compound & symmetry & method & formation enthalpy [eV atom⁻¹] \\
\hline
InLaSe₃ (indium lanthanum selenide) & P2₁/m & r²SCAN & -1.45 \\